Relaxed structures from a DFT study of these cases:
- a 2-atom Pd cluster on α-cristobalite SiO2(101) with 2.4 OSiMe3 and 2.4 OH per nm²
- a single Pd adatom on α-cristobalite SiO2(101) with 2.4 OSiMe3 and 2.4 OH per nm²
- a 3-atom Pd cluster on α-cristobalite SiO2(101) with 2.4 OSiMe3 and 2.4 OH per nm²
- a 4-atom Pd cluster on α-cristobalite SiO2(101) with 2.4 OSiMe3 and 2.4 OH per nm²
- a 5-atom Pd cluster on α-cristobalite SiO2(101) with 2.4 OSiMe3 and 2.4 OH per nm²
- a 6-atom Pd cluster on α-cristobalite SiO2(101) with 2.4 OSiMe3 and 2.4 OH per nm²

They can include metastable forms and reference structures, such as a clean host or a free molecule. Learned potentials proposed many of the starting structures, and made any amorphous part.

A slab (C12H48O64Pd2Si36), relaxed in r2SCAN+rVV10 with the first 40 atoms held:
162
Lattice="12.8567 0 0 -2.0524 12.6918 0 0 0 30.6" pbc="T T F"
H 7.08 2.814 2
H 3.353 5.987 2
H -0.375 9.16 2
H 8.755 12.333 2
H 1.73 0.184 2.474
H 10.859 3.357 2.474
H 7.132 6.53 2.474
H 3.405 9.703 2.474
O 5.86 1.102 3.332
O 2.133 4.275 3.332
O 11.262 7.448 3.332
O 7.535 10.621 3.332
Si 6.589 2.542 3.355
Si 2.862 5.715 3.355
Si -0.866 8.888 3.355
Si 8.264 12.061 3.355
Si 2.254 0.294 3.843
O 9.266 0.518 3.774
Si 11.383 3.467 3.843
O 5.539 3.691 3.774
Si 7.656 6.64 3.843
O 1.812 6.864 3.774
Si 3.929 9.813 3.843
O 10.942 10.037 3.774
O 0 2.816 3.898
O 9.129 5.989 3.898
O 5.402 9.162 3.898
O 1.675 12.335 3.898
Si 5.232 0.017 4.345
O 2.383 1.84 4.29
Si 1.505 3.19 4.345
O 11.512 5.013 4.29
Si 10.634 6.363 4.345
O 7.785 8.186 4.29
Si 6.907 9.536 4.345
O 4.058 11.358 4.29
O 7.806 2.577 4.414
O 4.078 5.75 4.414
O 0.351 8.923 4.414
O 9.48 12.096 4.414
Si 9.101 1.725 4.83
Si 5.378 4.891 4.848
Si 1.649 8.069 4.833
O 10.412 2.668 4.866
O 6.681 5.846 4.864
O 2.956 9.017 4.864
Si 10.78 11.231 4.851
O -0.78 12.198 4.867
O 5.269 0.641 5.836
O 10.675 6.997 5.831
O 6.933 10.172 5.839
O 1.52 3.78 5.864
O 8.858 1.138 6.307
O 5.203 4.292 6.335
O 1.434 7.454 6.301
O 10.616 10.588 6.323
O 9.675 5.034 7.226
O 5.894 8.23 7.217
Si 4.867 0.211 7.344
Si 10.279 6.532 7.324
Si 6.525 9.71 7.333
O 2.162 11.428 7.264
O 0.522 1.901 7.386
Si 1.166 3.383 7.394
O 11.107 0.589 7.559
O 3.671 6.893 7.607
Si 9.603 1.15 7.728
O 7.416 3.772 7.714
Si 2.186 7.513 7.724
Si 5.906 4.339 7.791
O -0.058 10.06 7.784
Si -1.571 10.615 7.798
O 3.797 1.261 7.934
O 9.151 7.513 7.933
O 0.062 4.382 8.031
O 5.42 10.695 7.984
Si 12.547 0.824 8.235
Si 5.127 7.223 8.227
O 6.178 0.249 8.286
O 2.462 3.447 8.346
Si 8.909 4.053 8.263
O 11.573 6.602 8.281
O 2.298 9.023 8.278
O 7.81 9.739 8.306
Si 1.446 10.409 8.303
O -1.543 12.147 8.318
O 9.704 2.643 8.356
O 5.977 5.857 8.354
O 8.789 0.192 8.719
O 1.325 6.614 8.738
O 5.053 3.429 8.802
O 10.386 9.7 8.778
Si 3.698 2.553 8.901
Si -0.037 5.761 8.872
Si 9.021 8.834 8.868
Si 5.348 12.059 8.858
O 5.037 7.849 9.719
O 12.33 1.302 9.804
O 8.947 4.666 9.763
H 4.621 8.711 9.821
O 1.496 11.057 9.774
H 8.515 5.51 9.924
H 11.776 2.069 9.984
H -0.242 8.553 10.185
H 0.655 10.985 10.329
O 3.498 2.143 10.427
O 8.744 8.373 10.373
O 5.171 11.745 10.424
H 7.981 2.144 10.517
O -0.234 5.513 10.453
H 6.267 1.932 10.885
H 11.086 8.121 10.99
C -0.697 8.239 11.131
H 2.232 7.737 11.191
Pd -1.1 10.628 11.23
H 7.995 12.664 11.181
Pd 0.925 0.556 11.255
C 7.277 1.794 11.276
H 6.361 9.857 11.414
H 0.803 3.279 11.46
H 2.522 6.051 11.589
Si 7.632 0.022 11.727
H 7.211 5.98 11.69
Si 0.085 6.624 11.659
C 1.918 6.922 11.848
Si 8.186 8.241 11.93
Si 2.947 2.022 11.977
H 5.725 8.334 12.023
H -0.464 8.982 11.955
H 7.392 2.453 12.141
H 8.919 5.852 12.149
C 6.529 9.06 12.139
H 1.473 12.345 12.11
C 7.403 12.541 12.091
H -0.252 12.007 12.152
C 1.512 3.188 12.286
C 8.002 6.425 12.302
C 2.658 0.216 12.461
H 1.9 4.191 12.487
H 7.663 11.576 12.528
H 4.687 3.602 12.741
H 9.819 9.975 12.661
H 9.772 0.625 12.795
H 2.162 7.211 12.874
H 3.483 12.252 12.951
H 5.168 1.948 13.132
C 4.321 2.631 13.091
H 11.082 5.802 13.057
C 9.432 9.029 13.072
H 6.457 9.495 13.138
H 0.958 2.868 13.172
C -0.709 5.981 13.21
C 4.547 12.13 13.158
H 7.702 6.293 13.346
H 10.292 8.385 13.256
H 4.724 11.071 13.359
H 2.591 0.127 13.548
H -0.255 5.041 13.527
H -0.6 6.699 14.026
H 8.97 9.249 14.038
H 6.832 -0.001 14.067
H 3.945 2.762 14.109

A slab (C12H48O64Pd2Si36), relaxed in r2SCAN+rVV10 with the first 40 atoms held:
162
Lattice="12.8567 0 0 -2.0524 12.6918 0 0 0 30.6" pbc="T T F"
H 7.08 2.814 2
H 3.353 5.987 2
H -0.375 9.16 2
H 8.755 12.333 2
H 1.73 0.184 2.474
H 10.859 3.357 2.474
H 7.132 6.53 2.474
H 3.405 9.703 2.474
O 5.86 1.102 3.332
O 2.133 4.275 3.332
O 11.262 7.448 3.332
O 7.535 10.621 3.332
Si 6.589 2.542 3.355
Si 2.862 5.715 3.355
Si -0.866 8.888 3.355
Si 8.264 12.061 3.355
Si 2.254 0.294 3.843
O 9.266 0.518 3.774
Si 11.383 3.467 3.843
O 5.539 3.691 3.774
Si 7.656 6.64 3.843
O 1.812 6.864 3.774
Si 3.929 9.813 3.843
O 10.942 10.037 3.774
O 0 2.816 3.898
O 9.129 5.989 3.898
O 5.402 9.162 3.898
O 1.675 12.335 3.898
Si 5.232 0.017 4.345
O 2.383 1.84 4.29
Si 1.505 3.19 4.345
O 11.512 5.013 4.29
Si 10.634 6.363 4.345
O 7.785 8.186 4.29
Si 6.907 9.536 4.345
O 4.058 11.358 4.29
O 7.806 2.577 4.414
O 4.078 5.75 4.414
O 0.351 8.923 4.414
O 9.48 12.096 4.414
Si 9.105 1.724 4.827
Si 5.375 4.888 4.848
Si 1.651 8.068 4.84
O 10.41 2.675 4.868
O 6.68 5.843 4.867
O 2.956 9.019 4.866
Si 10.777 11.236 4.856
O -0.774 12.19 4.866
O 5.31 0.633 5.834
O 1.524 3.821 5.842
O 10.656 6.995 5.837
O 6.91 10.164 5.841
O 8.894 1.102 6.293
O 5.181 4.254 6.322
O 1.45 7.473 6.322
O 10.581 10.656 6.353
O 2.09 11.456 7.246
Si 4.829 0.225 7.317
O 0.466 1.93 7.287
Si 1.108 3.411 7.348
O 9.557 5.136 7.289
Si 10.222 6.609 7.345
O 5.867 8.28 7.31
Si 6.481 9.77 7.351
O 11.106 0.567 7.674
Si 9.615 1.178 7.726
O 3.644 6.933 7.71
O 3.726 1.299 7.8
O 7.359 3.703 7.754
Si 5.863 4.317 7.787
Si 2.156 7.546 7.772
O -0.121 10.104 7.786
Si -1.618 10.703 7.833
O 9.148 7.667 7.918
O 5.384 10.805 7.936
O 0.007 4.425 7.964
Si 12.563 0.91 8.288
O 9.728 2.703 8.256
O 2.387 3.474 8.332
Si 8.852 4.066 8.265
O 5.954 5.841 8.297
O 11.516 6.636 8.311
Si 5.126 7.232 8.294
O 2.213 9.059 8.333
O 7.767 9.861 8.32
Si 1.382 10.439 8.294
O 6.069 0.279 8.352
O -1.513 12.224 8.392
O 8.713 0.31 8.727
Si 3.62 2.55 8.816
O 4.979 3.426 8.808
O 1.269 6.642 8.765
O 10.333 9.834 8.847
Si -0.088 5.775 8.854
Si 8.974 8.953 8.886
Si 5.304 12.129 8.859
O 12.476 1.528 9.791
O 8.858 4.713 9.753
O 5.115 7.889 9.767
O 1.401 11.058 9.796
H 12.142 2.427 9.876
H 1.002 11.924 9.922
O 3.358 1.947 10.278
H 8.248 4.325 10.392
O -0.277 5.425 10.42
O 8.652 8.505 10.392
H -0.124 8.567 10.413
O 5.189 11.841 10.442
H 4.678 7.362 10.484
H 6.931 2.122 10.694
H 8.698 2.127 10.678
H 11.087 8.144 10.88
H 8.233 12.587 10.985
H 6.954 6.142 11.16
H 2.261 6.818 11.241
C -0.735 8.155 11.22
C 7.822 1.859 11.272
H 6.012 9.678 11.336
Si 7.917 0.027 11.685
H 1.433 3.802 11.663
Si -0.119 6.472 11.706
Si 3.139 2.047 11.902
H 8.574 5.796 11.94
Pd 3.88 6.008 11.913
Si 7.974 8.212 11.861
C 7.675 12.328 11.888
H 4.399 4.026 11.996
C 7.65 6.366 12.02
H 0.699 2.244 12.05
Pd 6.109 4.687 12.118
H -0.663 8.85 12.061
H 7.861 11.28 12.116
H 7.837 2.465 12.186
C 1.678 6.685 12.2
C 6.36 9.082 12.178
H 1.952 12.439 12.192
H 0.188 12.475 12.238
H 5.512 2.477 12.346
C 1.538 2.904 12.276
H 5.579 8.338 12.383
C 3.144 0.31 12.558
C 4.594 3.025 12.582
H 10.139 0.233 12.709
H 10.725 5.589 12.826
H 2.015 5.817 12.802
H 1.775 7.593 12.8
H 7.188 6.251 13.023
H 9.565 9.707 13.022
H 3.972 11.773 12.961
C 11.777 5.7 13.099
H 6.441 9.722 13.058
H 10.095 8.031 13.155
C 9.22 8.68 13.165
C 4.885 12.31 13.224
H 1.478 3.197 13.327
H -0.688 4.704 13.317
H 3.166 0.29 13.65
H 4.499 3.192 13.655
H 6.654 0.516 13.779
H 5.453 11.671 13.903
H 11.831 6.293 14.014
H 8.761 8.615 14.156

A slab (C12H48O64Pd2Si36), relaxed in r2SCAN+rVV10 with the first 40 atoms held:
162
Lattice="12.8567 0 0 -2.0524 12.6918 0 0 0 30.6" pbc="T T F"
H 7.08 2.814 2
H 3.353 5.987 2
H -0.375 9.16 2
H 8.755 12.333 2
H 1.73 0.184 2.474
H 10.859 3.357 2.474
H 7.132 6.53 2.474
H 3.405 9.703 2.474
O 5.86 1.102 3.332
O 2.133 4.275 3.332
O 11.262 7.448 3.332
O 7.535 10.621 3.332
Si 6.589 2.542 3.355
Si 2.862 5.715 3.355
Si -0.866 8.888 3.355
Si 8.264 12.061 3.355
Si 2.254 0.294 3.843
O 9.266 0.518 3.774
Si 11.383 3.467 3.843
O 5.539 3.691 3.774
Si 7.656 6.64 3.843
O 1.812 6.864 3.774
Si 3.929 9.813 3.843
O 10.942 10.037 3.774
O 0 2.816 3.898
O 9.129 5.989 3.898
O 5.402 9.162 3.898
O 1.675 12.335 3.898
Si 5.232 0.017 4.345
O 2.383 1.84 4.29
Si 1.505 3.19 4.345
O 11.512 5.013 4.29
Si 10.634 6.363 4.345
O 7.785 8.186 4.29
Si 6.907 9.536 4.345
O 4.058 11.358 4.29
O 7.806 2.577 4.414
O 4.078 5.75 4.414
O 0.351 8.923 4.414
O 9.48 12.096 4.414
Si 9.105 1.725 4.829
Si 1.649 8.072 4.829
O 10.412 2.672 4.867
Si 5.374 4.89 4.854
O 6.683 5.84 4.865
O 2.958 9.017 4.867
Si 10.775 11.235 4.854
O -0.773 12.186 4.867
O 5.296 0.611 5.85
O 1.517 3.806 5.846
O 6.963 10.151 5.849
O 10.691 6.949 5.853
O 8.884 1.115 6.297
O 5.158 4.307 6.344
O 1.404 7.493 6.306
O 10.555 10.648 6.344
O 5.884 8.197 7.182
O 2.065 11.406 7.219
Si 4.82 0.168 7.328
O 0.476 1.87 7.268
Si 1.102 3.359 7.343
O 9.575 5.046 7.274
Si 10.234 6.518 7.344
Si 6.518 9.677 7.33
O 3.616 6.946 7.627
O 11.082 0.574 7.685
Si 9.58 1.158 7.744
O 7.321 3.741 7.737
Si 2.121 7.528 7.743
Si 5.825 4.336 7.822
O -0.15 10.067 7.755
Si -1.651 10.66 7.825
O 3.735 1.232 7.867
O 9.142 7.577 7.87
O 5.383 10.677 7.919
O -0.013 4.356 7.965
Si 5.086 7.249 8.227
Si 12.551 0.883 8.288
O 9.634 2.655 8.344
O 2.381 3.422 8.322
Si 8.808 4.053 8.296
Si 1.343 10.406 8.272
O 6.057 0.147 8.369
O 5.865 5.849 8.405
O 11.489 6.548 8.366
O 2.187 9.029 8.361
O 7.743 9.7 8.381
O -1.56 12.174 8.41
O 8.692 0.215 8.689
O 1.255 6.588 8.706
Si 3.61 2.514 8.847
O 4.953 3.405 8.81
O 10.325 9.752 8.823
Si 5.308 12.009 8.841
Si -0.084 5.704 8.863
Si 9.004 8.818 8.894
O 8.786 4.764 9.744
O 5.002 7.976 9.679
H 4.611 8.857 9.698
O 12.487 1.519 9.781
O 1.342 11.047 9.767
H 12.159 2.42 9.868
H 0.891 11.891 9.868
O 3.308 1.983 10.324
O -0.156 5.358 10.437
O 8.791 8.302 10.395
O 5.254 11.639 10.411
H 8.446 12.065 10.361
H 8.29 4.292 10.466
H 7.622 1.721 10.897
H 2.803 5.64 10.913
H 0.168 8.532 10.866
H 2.589 7.378 10.969
H 6.681 6.184 11.065
H 8.086 10.504 11.1
H 9.396 1.695 11.2
H 10.3 5.88 11.346
C 8.042 11.581 11.251
C 2.353 6.451 11.493
C 8.438 1.357 11.6
H 11.531 7.958 11.605
Si 6.313 12.169 11.595
Si 0.503 6.24 11.7
C -0.24 7.952 11.698
Si 8.524 7.569 11.848
H 6.023 7.697 11.802
Pd 7.123 3.227 11.897
C 6.771 6.913 11.912
H 5.442 0.617 12.033
Si 3.314 1.802 11.956
H 2.073 12.135 11.973
H 1.163 0.602 12.072
H 8.697 11.829 12.091
H 0.914 2.334 12.195
H 5.082 3.33 12.225
Pd 5.392 5.125 12.178
C 9.687 6.16 12.201
C 4.436 0.397 12.402
H 3.361 4.216 12.406
C 1.566 1.518 12.511
H 9.109 5.271 12.485
H 2.848 6.49 12.47
H 8.322 1.75 12.639
H 0.026 8.485 12.616
C 4.005 3.379 12.697
H 6.718 6.437 12.924
H 10.339 6.416 13.038
H 9.659 9.37 13.108
H 5.565 10.382 13.112
C 0.162 5.25 13.241
C 8.711 8.836 13.202
H 7.91 9.575 13.222
C 5.661 11.469 13.188
H 0.859 4.412 13.316
H 12.007 4.845 13.25
H 4.676 11.87 13.43
H 4.493 0.282 13.488
H 1.505 1.431 13.599
H 4.089 3.32 13.783
H 6.333 11.689 14.021
H 0.293 5.863 14.136
H 8.714 8.32 14.166

A slab (C12H48O64Pd2Si36), relaxed in r2SCAN+rVV10 with the first 40 atoms held:
162
Lattice="12.8567 0 0 -2.0524 12.6918 0 0 0 30.6" pbc="T T F"
H 7.08 2.814 2
H 3.353 5.987 2
H -0.375 9.16 2
H 8.755 12.333 2
H 1.73 0.184 2.474
H 10.859 3.357 2.474
H 7.132 6.53 2.474
H 3.405 9.703 2.474
O 5.86 1.102 3.332
O 2.133 4.275 3.332
O 11.262 7.448 3.332
O 7.535 10.621 3.332
Si 6.589 2.542 3.355
Si 2.862 5.715 3.355
Si -0.866 8.888 3.355
Si 8.264 12.061 3.355
Si 2.254 0.294 3.843
O 9.266 0.518 3.774
Si 11.383 3.467 3.843
O 5.539 3.691 3.774
Si 7.656 6.64 3.843
O 1.812 6.864 3.774
Si 3.929 9.813 3.843
O 10.942 10.037 3.774
O 0 2.816 3.898
O 9.129 5.989 3.898
O 5.402 9.162 3.898
O 1.675 12.335 3.898
Si 5.232 0.017 4.345
O 2.383 1.84 4.29
Si 1.505 3.19 4.345
O 11.512 5.013 4.29
Si 10.634 6.363 4.345
O 7.785 8.186 4.29
Si 6.907 9.536 4.345
O 4.058 11.358 4.29
O 7.806 2.577 4.414
O 4.078 5.75 4.414
O 0.351 8.923 4.414
O 9.48 12.096 4.414
Si 9.105 1.723 4.833
Si 5.376 4.891 4.849
Si 1.651 8.069 4.841
Si 10.774 11.237 4.85
O 10.411 2.673 4.866
O 6.681 5.843 4.866
O 2.955 9.021 4.865
O -0.772 12.186 4.868
O 5.286 0.625 5.845
O 1.513 3.806 5.848
O 10.664 7.013 5.824
O 6.958 10.131 5.845
O 8.893 1.116 6.305
O 5.175 4.285 6.331
O 1.456 7.493 6.332
O 10.543 10.66 6.342
O 9.516 5.129 7.206
Si 4.826 0.231 7.34
O 0.466 1.913 7.313
Si 10.192 6.594 7.31
O 5.824 8.277 7.32
Si 6.484 9.748 7.342
O 2.08 11.458 7.269
Si 1.096 3.402 7.357
O 11.09 0.576 7.687
Si 9.603 1.201 7.747
O -0.164 10.1 7.748
O 7.348 3.738 7.756
Si 5.852 4.347 7.799
O 3.61 6.959 7.791
Si 2.116 7.553 7.805
Si -1.67 10.688 7.821
O 5.403 10.846 7.817
O 3.728 1.291 7.862
O 9.104 7.643 7.872
O -0.013 4.417 7.957
Si 8.849 4.085 8.249
Si 12.546 0.901 8.309
O 9.726 2.729 8.264
O 2.377 3.476 8.335
O 5.945 5.869 8.331
O 11.465 6.614 8.298
Si 1.324 10.439 8.262
O 6.069 0.264 8.369
Si 5.1 7.254 8.351
O 2.164 9.076 8.371
O 7.729 9.817 8.366
O -1.54 12.199 8.406
O 8.693 0.352 8.757
O 4.962 3.456 8.807
O 1.209 6.643 8.763
O 10.301 9.798 8.829
Si 5.326 12.107 8.82
Si 3.612 2.567 8.852
Si -0.14 5.761 8.854
Si 8.951 8.899 8.888
O 12.47 1.486 9.819
O 8.905 4.659 9.763
O 1.198 11.152 9.753
H 0.497 11.813 9.838
O 5.128 7.819 9.856
H 12.098 2.363 9.955
H 8.389 5.44 9.98
O 3.353 2.033 10.346
H 4.337 8.177 10.325
O 5.243 11.613 10.341
O -0.347 5.417 10.413
O 8.684 8.364 10.37
H -0.087 8.516 10.388
H 7.377 1.975 10.776
H 11.099 8.175 10.867
H 5.68 1.538 10.989
H 2.239 6.892 11.239
C -0.721 8.151 11.202
H 3.945 4.947 11.276
H 0.938 3.69 11.381
H 6.901 6.007 11.423
H 6.288 9.789 11.384
Pd 2.613 11.27 11.358
C 6.665 1.488 11.451
H 9.576 0.478 11.717
Si -0.154 6.457 11.711
Pd 2.6 8.709 11.719
H 5.266 3.917 11.814
Si 5.184 12.439 11.781
Si 3.15 2.661 11.877
Si 8.071 8.13 11.896
C 4.224 4.18 12.004
H 8.536 5.652 12.042
H -0.606 8.86 12.027
H 0.778 2.079 12.085
C 1.346 3.011 12.131
C 7.681 6.323 12.124
C 1.649 6.617 12.167
C 6.51 9.094 12.193
H 5.644 8.433 12.289
H 6.649 2.075 12.373
C 6.925 12.603 12.436
H 2.126 5.723 12.564
H 7.423 11.649 12.605
H 3.339 10.549 12.726
H 3.4 0.356 12.759
H 10.656 5.648 12.822
H 9.664 9.723 12.918
H 4.169 4.633 12.997
H 1.744 7.401 12.964
C 4.117 11.451 12.98
C 3.644 1.365 13.119
H 1.187 3.454 13.118
C 11.711 5.713 13.096
H 7.26 6.192 13.125
C 9.347 8.698 13.129
H 6.609 9.656 13.123
H 10.238 8.073 13.15
H 4.709 1.381 13.347
H 12.057 4.701 13.314
H 8.983 0.468 13.377
H 4.798 10.754 13.476
H 3.653 12.06 13.757
H 11.788 6.303 14.012
H 3.098 1.519 14.054
H 8.906 8.687 14.129

A slab (C12H48O64Pd2Si36), relaxed in r2SCAN+rVV10 with the first 40 atoms held:
162
Lattice="12.8567 0 0 -2.0524 12.6918 0 0 0 30.6" pbc="T T F"
H 7.08 2.814 2
H 3.353 5.987 2
H -0.375 9.16 2
H 8.755 12.333 2
H 1.73 0.184 2.474
H 10.859 3.357 2.474
H 7.132 6.53 2.474
H 3.405 9.703 2.474
O 5.86 1.102 3.332
O 2.133 4.275 3.332
O 11.262 7.448 3.332
O 7.535 10.621 3.332
Si 6.589 2.542 3.355
Si 2.862 5.715 3.355
Si -0.866 8.888 3.355
Si 8.264 12.061 3.355
Si 2.254 0.294 3.843
O 9.266 0.518 3.774
Si 11.383 3.467 3.843
O 5.539 3.691 3.774
Si 7.656 6.64 3.843
O 1.812 6.864 3.774
Si 3.929 9.813 3.843
O 10.942 10.037 3.774
O 0 2.816 3.898
O 9.129 5.989 3.898
O 5.402 9.162 3.898
O 1.675 12.335 3.898
Si 5.232 0.017 4.345
O 2.383 1.84 4.29
Si 1.505 3.19 4.345
O 11.512 5.013 4.29
Si 10.634 6.363 4.345
O 7.785 8.186 4.29
Si 6.907 9.536 4.345
O 4.058 11.358 4.29
O 7.806 2.577 4.414
O 4.078 5.75 4.414
O 0.351 8.923 4.414
O 9.48 12.096 4.414
Si 9.098 1.724 4.833
Si 1.65 8.069 4.834
Si 10.78 11.241 4.836
O 10.412 2.665 4.866
Si 5.374 4.887 4.858
O 6.681 5.842 4.866
O 2.957 9.017 4.865
O -0.774 12.193 4.865
O 5.295 0.621 5.843
O 10.676 6.971 5.846
O 1.556 3.807 5.852
O 6.934 10.138 5.857
O 8.825 1.143 6.308
O 1.438 7.456 6.303
O 10.589 10.622 6.309
O 5.18 4.291 6.35
O 0.592 1.805 7.191
O 9.648 4.98 7.206
Si 1.188 3.302 7.345
Si 10.293 6.459 7.329
O 5.995 8.165 7.296
O 2.345 11.323 7.291
Si 4.959 0.144 7.353
O 11.117 0.635 7.444
Si 6.601 9.66 7.368
O 3.697 6.939 7.608
O -0.002 10.196 7.633
Si 9.612 1.146 7.709
O 7.371 3.744 7.732
Si 2.179 7.467 7.732
Si -1.542 10.627 7.748
Si 5.853 4.286 7.825
O 3.836 1.128 7.957
O 0.052 4.245 8.018
O 9.176 7.428 7.983
O 5.498 10.621 8.066
Si 12.536 0.891 8.158
O 6.283 0.22 8.277
O 2.455 3.317 8.338
Si 8.868 4.03 8.267
O 11.595 6.482 8.281
Si 5.144 7.201 8.282
O 7.927 9.71 8.291
Si 1.469 10.394 8.29
O 9.658 2.623 8.374
O 5.905 5.787 8.438
O 2.204 8.95 8.367
O -1.647 12.142 8.36
O 8.882 0.129 8.708
O 1.362 6.459 8.68
O 10.531 9.582 8.683
O 5.011 3.334 8.819
Si 3.676 2.42 8.914
Si -0.014 5.633 8.858
Si 9.135 8.795 8.852
Si 5.435 12.021 8.883
O 12.367 1.548 9.629
H 11.974 2.426 9.689
O 8.903 4.68 9.754
O 5.041 7.831 9.777
O 1.426 11.048 9.76
H 8.506 5.549 9.869
H 4.671 8.715 9.862
H 0.514 11.189 10.148
O 3.408 1.944 10.42
H 7.745 2.193 10.403
O -0.173 5.362 10.438
O 8.946 8.415 10.392
H 0.834 8.44 10.535
Pd -1.493 11.656 10.542
O 5.258 11.761 10.462
H 6.092 1.857 10.916
H 2.794 6.116 10.947
H -0.882 8.27 10.898
H 10.087 0.305 11.143
C 7.136 1.823 11.231
C 0.125 8.088 11.287
H 0.996 3.356 11.513
Si 7.675 0.112 11.723
Si 0.43 6.296 11.695
H 6.838 10.1 11.681
H -0.137 12.35 11.742
H 0.441 1.735 11.922
C 2.26 6.007 11.893
Si 2.887 1.805 11.98
H 6.267 8.478 12.041
Si 8.705 8.512 12.015
C 9.512 0.142 12.058
H 7.265 2.53 12.055
H 10.291 10.386 12.052
C 1.178 2.504 12.168
H 9.594 6.206 12.188
H 0.257 8.733 12.163
H 2.478 5.018 12.299
C 7.019 9.226 12.306
H 7.842 6.242 12.366
H 1.581 12.085 12.355
C 2.742 -0.001 12.506
H 7.833 11.923 12.529
H 2.672 6.745 12.587
C 8.767 6.76 12.637
H 9.737 0.973 12.733
H 4.409 3.64 12.67
C 10.052 9.572 12.825
Pd -0.965 11.098 12.948
H 10.922 8.939 13.041
H 3.614 12.195 13.033
C 4.137 2.659 13.068
H 5.053 2.073 13.157
H 1.011 2.821 13.201
C 4.692 12.171 13.203
H -0.461 4.691 13.347
C -0.449 5.778 13.251
H 11.377 6.127 13.289
H 6.867 9.51 13.35
H 4.97 11.139 13.424
H 2.437 0.006 13.573
H 8.869 6.703 13.723
H 9.651 9.999 13.748
H 6.958 0.083 14.089
H 3.731 2.8 14.073
H 0.072 6.185 14.121

A slab (C12H48O64Pd2Si36), relaxed in r2SCAN+rVV10 with the first 40 atoms held:
162
Lattice="12.8567 0 0 -2.0524 12.6918 0 0 0 30.6" pbc="T T F"
H 7.08 2.814 2
H 3.353 5.987 2
H -0.375 9.16 2
H 8.755 12.333 2
H 1.73 0.184 2.474
H 10.859 3.357 2.474
H 7.132 6.53 2.474
H 3.405 9.703 2.474
O 5.86 1.102 3.332
O 2.133 4.275 3.332
O 11.262 7.448 3.332
O 7.535 10.621 3.332
Si 6.589 2.542 3.355
Si 2.862 5.715 3.355
Si -0.866 8.888 3.355
Si 8.264 12.061 3.355
Si 2.254 0.294 3.843
O 9.266 0.518 3.774
Si 11.383 3.467 3.843
O 5.539 3.691 3.774
Si 7.656 6.64 3.843
O 1.812 6.864 3.774
Si 3.929 9.813 3.843
O 10.942 10.037 3.774
O 0 2.816 3.898
O 9.129 5.989 3.898
O 5.402 9.162 3.898
O 1.675 12.335 3.898
Si 5.232 0.017 4.345
O 2.383 1.84 4.29
Si 1.505 3.19 4.345
O 11.512 5.013 4.29
Si 10.634 6.363 4.345
O 7.785 8.186 4.29
Si 6.907 9.536 4.345
O 4.058 11.358 4.29
O 7.806 2.577 4.414
O 4.078 5.75 4.414
O 0.351 8.923 4.414
O 9.48 12.096 4.414
Si 9.102 1.719 4.841
Si 5.375 4.887 4.843
Si 1.654 8.071 4.835
Si 10.772 11.236 4.849
O 10.409 2.671 4.867
O 6.68 5.84 4.866
O 2.955 9.024 4.863
O -0.775 12.187 4.867
O 5.318 0.669 5.824
O 10.677 6.978 5.843
O 6.975 10.155 5.836
O 1.473 3.802 5.857
O 8.885 1.111 6.316
O 5.157 4.242 6.307
O 1.488 7.481 6.322
O 10.527 10.647 6.331
O 2.018 11.489 7.091
O 5.913 8.219 7.22
Si 4.816 0.223 7.288
O 9.593 5.079 7.267
Si 10.237 6.562 7.341
Si 6.517 9.71 7.321
O 0.411 1.959 7.373
Si 1.094 3.425 7.387
O 11.058 0.538 7.714
O 7.375 3.681 7.664
O -0.167 10.078 7.697
Si 9.563 1.143 7.778
O 3.73 1.274 7.847
Si 5.88 4.286 7.751
O 3.68 6.999 7.767
Si 2.188 7.591 7.772
Si -1.665 10.681 7.802
O 5.391 10.746 7.835
O 9.13 7.596 7.899
O 0.057 4.466 8.075
O 2.215 9.159 8.245
Si 1.311 10.514 8.166
O 6.032 0.168 8.346
Si 12.518 0.883 8.324
O 9.69 2.66 8.337
O 2.422 3.48 8.302
Si 8.843 4.034 8.253
O 6.005 5.81 8.253
O 11.507 6.631 8.337
Si 5.204 7.216 8.284
O 7.752 9.779 8.356
O -1.538 12.2 8.361
O 8.642 0.264 8.764
Si 3.633 2.554 8.831
O 5.006 3.409 8.791
O 1.277 6.732 8.767
O 10.32 9.784 8.816
Si 5.274 12.012 8.828
Si -0.061 5.848 8.918
Si 8.98 8.874 8.888
O 1.297 11.229 9.628
H 0.87 12.092 9.707
O 8.788 4.611 9.766
O 5.328 7.754 9.79
O 12.432 1.419 9.854
H 8.327 5.441 9.916
H 12.031 2.281 9.995
H 4.517 8.261 10.153
O 3.336 2.017 10.317
O 5.111 11.505 10.344
O 8.734 8.361 10.382
Pd 2.845 9.152 10.421
O -0.204 5.628 10.514
H 0.117 8.729 10.451
H 11.274 8.411 10.85
H 5.567 1.286 11.121
H 7.257 1.787 11.07
C -0.565 8.383 11.237
H 0.993 3.823 11.331
H 4.011 4.812 11.481
H 2.283 7.529 11.5
H 6.249 9.587 11.484
C 6.515 1.232 11.655
H 7.197 5.883 11.71
Si -0.018 6.698 11.785
Si 3.072 2.558 11.869
Si 8.206 8.12 11.933
Si 5.063 12.177 11.852
H 9.418 0.284 11.988
H 0.639 2.226 12.002
H 5.271 3.705 12.007
H 8.934 5.699 12.012
C 1.306 3.087 12.073
H -0.484 9.107 12.052
C 4.23 3.989 12.169
H 5.758 8.082 12.231
C 6.527 8.857 12.244
H 2.988 10.941 12.198
C 8.053 6.292 12.256
C 1.768 6.939 12.351
H 2.779 0.247 12.648
H 6.41 1.745 12.613
H 2.349 6.042 12.555
H 7.3 11.341 12.646
C 6.768 12.288 12.592
H 9.636 9.945 12.805
C 3.882 11.087 12.847
H 10.811 5.874 12.943
Pd 2.939 8.89 12.937
C 3.334 1.115 13.018
H 4.438 10.132 13.045
H 4.374 0.82 13.134
H 1.179 3.533 13.064
H 10.382 8.383 13.133
C 9.431 8.912 13.095
H 4.138 4.376 13.188
C 11.866 5.976 13.195
H 6.509 9.336 13.225
H 7.839 6.147 13.32
H 1.644 7.501 13.324
H -0.614 4.983 13.448
H 8.765 0.012 13.602
H 3.579 11.534 13.795
H 2.937 1.354 14.008
H -0.916 6.603 14.087
H 9.015 8.925 14.106
